Computed values

With GGA-PBE, we obtain for Ga3As2Bi (space group I-4m2) (on the lattice of Ga3P2Bi) a second-order elastic constant C44 of 33.42 GPa, a Voigt-Reuss-Hill Poisson ratio ν_VRH of 0.321, a polycrystalline P-wave velocity of 4.208 km/s, a transverse wave speed c_T in a polycrystalline solid of 2.162 km/s and a Debye temperature from elastic constants of 248.1 K. With GGA-PBEsol, we obtain for WNbAsP3 (space group #8) (biaxial ε_∥ = +1.2%, (001) plane) a longest As–neighbour distance in the first coordination sphere of 2.883 Å and an out-of-plane strain ε_⊥ for the (001) orientation of -0.976 %. Calculations on Al4CuNi2Co (space group #47) ([001] axis strained uniaxially by +0.75%) with PET-OMat-S (machine-learned potential) yield an average volume per atom of 12.2 Å³/atom. Calculations on In3AlO6 (space group R3) with GGA-PBE yield a calculated E_gap of 1.94 eV. Calculations on SnTiSr2O6 (space group #225) with GGA-PBE yield a m_h* (harmonic average over directions) of 1.131 m0. With GGA-PBE, we obtain for a nanosheet of MoWO4 a m_h* (harmonic average over directions) of 0.770 m0. With LAK, we obtain for PtSnS2Se2 (space group #6) (remark: doubtful: it includes the strain energy of another functional's geometry) a ΔH_f of -0.41 eV/atom. With HSE06@PBE, we obtain for a nanosheet of MoWS4 (uniaxial strain ε_xx = +3.2%, x ∥ shortest lattice vector) an E_vac − E_CBM of 3.81 eV. Calculations on InP (space group #187) with GFN1-xTB (tight binding) yield an arithmetic mean of the Voigt and Reuss shear moduli of 35.96 GPa, an isotropic Young's modulus in the Voigt–Reuss–Hill (VRH) scheme of 94.87 GPa, a total energy per atom referenced to the zinc-blende (B3) structure of 170.8 meV per atom, a Voigt-Reuss-Hill Poisson ratio ν_VRH of 0.319, a polycrystalline P-wave velocity of 4.817 km/s and a transverse wave speed c_T in a polycrystalline solid of 2.482 km/s. Experiment gives InP (F-43m) a shear modulus of 34 GPa, a Young's modulus of 86 GPa, a Poisson's ratio of 0.36 and a longitudinal speed of sound of 5.13 km/s. Experiment gives InP (zincblende, F-43m) a transverse speed of sound of 3.1 km/s (300 K). Calculations on rutile HfO2 ([110] axis strained uniaxially by +2%) with SevenNet-0+D3(BJ) (machine-learned potential) yield an energy difference ΔE with respect to the unstrained lattice of 5.418 meV per atom and a uniaxial stress (tension positive) of 6.821 GPa. Calculations on Al4CuRu (space group #65) ((100) plane strained biaxially by -1.5%, remaining dimensions unchanged) with GGA-PBEsol yield an electronic density of states near the Fermi level (within about 0.2 eV) of 0.318 states/eV per atom, an energy difference ΔE with respect to the unstrained lattice of 6.960 meV per atom and a direction-averaged in-plane stress σ_ip (positive for tension) of -5.479 GPa. Calculations on ScGaO3 (space group I4/mcm) with GGA-PBE yield a m_e* of 1.65 m0.